First-principles data

[DFT-r2SCAN] Y6IrO12 (R-3): energy of formation = -3.26 eV/atom
[at 0 K, r²SCAN] InGaSe3 (P61): largest clamped Pockels coefficient r = 2.08 pm/V, largest clamped n³r over the permittivity along the field = 2.23 pm/V, clamped n³r in the best direction = 36.3 pm/V
[r²SCAN, for the best-conducting or the mean polarisation] Hf3TiN4 (R-3m): energy of the lowest plasmon for the best-conducting or the mean polarisation = 3.35 eV
[the Bethe-Salpeter equation (on r²SCAN's bands)] BaSrZnWO6 (F-43m), gap: HSE06: binding energy of the lowest singlet exciton by the Bethe-Salpeter equation = 1.095 eV, height of the first bright exciton above the lowest singlet = 351 meV, separation of the lowest singlet from the first that isn't dark = 197 meV, total oscillator strength of the first bright exciton = 2.23 per nm³, best-polarised oscillator strength of the first bright exciton = 2.2 per nm³, height of the lowest singlet exciton above the lowest triplet = 357.5 meV